DFT results

alpha-quartz SiO2 (P3221), Mg on Si's site next to interstitial Na, in its lowest form at each charge
functional: DFT-r2SCAN
remark: not checked against measurements
acceptor ionization energy (0/−): 1.51 eV

Mo3 Si1 (Pm-3n), neutral v(Mo), rich limits set by the pure elements or spontaneous vacancies, ignoring other compounds
functional: optB86b-vdW on r2SCAN geometries
remark: not checked against measurements
formation energy in the Mo-rich limit: 2.16 eV
formation energy in the Si-rich limit: 1.75 eV